DFT results

Task: estimate the BLYP result for neutral interstitial Pt (Pt_i) in Ag3PtF7 (space group Cm, #8) (33-atom cell).
Answer: calculated widest gap near the Fermi level 1.024 eV and calculated gap between filled and empty levels 1.024 eV

Task: estimate the HSE06+D3(BJ) result for In3Ga3S2Te4 (space group Cm, #8).
Answer: calculated widest gap near the Fermi level 1.368 eV and calculated gap between filled and empty levels 1.368 eV

Q: What does HSE12 give for a neutral Ga-on-Al antisite (next to 4 As) in Ga5Al2As6Sb (space group Cm) (42-atom cell)?
A: The calculated widest gap near the Fermi level is 0.900 eV and the calculated gap between filled and empty levels is 0.900 eV.

Task: estimate the evGW0@r²SCAN result for ScAgTe2 (space group P-421m, #113).
Answer: calculated widest gap near the Fermi level 1.315 eV and calculated gap between filled and empty levels 1.315 eV

Task: estimate the DD-r²SCANH result for a Co substitutional on Ge (CoGe) in GeS2 (space group P42/nmc, #137) (1 in 8) (remark: doubtful: the moment doesn't fit the electron count, so bands are partly filled on this k-mesh).
Answer: calculated widest gap near the Fermi level 0.650 eV, calculated gap between filled and empty levels 0.000 eV, net spin moment of the cell 2.5 μB and largest spin moment on one atom 2.253 μB
Measurements on undoped GeS2 (phase not stated) find a band gap of 3.4 eV.

Task: estimate the PBEsol result for Ga2Al2AsSb3 (space group Pm, #6).
Answer: calculated widest gap near the Fermi level 0.362 eV and calculated gap between filled and empty levels 0.362 eV

Q: What does r²SCAN give for a neutral Mg vacancy (site 2 of 2) in Mg2Cd4ZnSe7 (space group R3m) (42-atom cell) (remark: doubtful: the moment doesn't fit the electron count, so bands are partly filled on this k-mesh)?
A: The calculated widest gap near the Fermi level is 1.290 eV and the calculated gap between filled and empty levels is 0.000 eV.

Task: estimate the HSE06 result for Sr9Sn3O2 (space group P-3m1).
Answer: calculated widest gap near the Fermi level 0.341 eV and calculated gap between filled and empty levels 0.341 eV

Task: estimate the HSE06 result for a Mn substitutional on Hf (MnHf) in cubic Hf3N4 (4.17% Mn) (remark: doubtful: the moment doesn't fit the electron count, so bands are partly filled on this k-mesh).
Answer: calculated widest gap near the Fermi level 1.461 eV, calculated gap between filled and empty levels 0.000 eV, net spin moment of the cell 3.75 μB and largest spin moment on one atom 3.753 μB
In the lab, undoped Hf3N4 (cubic Th3P4 type, I-43d) shows a band gap of 1.8 eV (nearly direct; spectroscopy combined with theory, soft X-ray spectroscopy).

Q: What does LDA+U give for a Cd substitutional on Ca (CdCa) in Ca3UO6 (space group R-3, #148) (1 in 12)?
A: The calculated widest gap near the Fermi level is 3.306 eV and the calculated gap between filled and empty levels is 3.306 eV.

Task: estimate the DD-r²SCANH result for an As substitutional on O (AsO) (next to 3 Ca and 3 Mg) in Ca2MgO3 (space group P-3m1, #164) (1 in 12).
Answer: calculated widest gap near the Fermi level 2.434 eV, calculated gap between filled and empty levels 2.249 eV, net spin moment of the cell 1 μB and largest spin moment on one atom 0.361 μB

Task: estimate the HSE06 result for a Pd substitutional on In (PdIn) in CdIn2O4 (space group I41/amd, #141) (1 in 8).
Answer: calculated widest gap near the Fermi level 2.138 eV and calculated gap between filled and empty levels 0.000 eV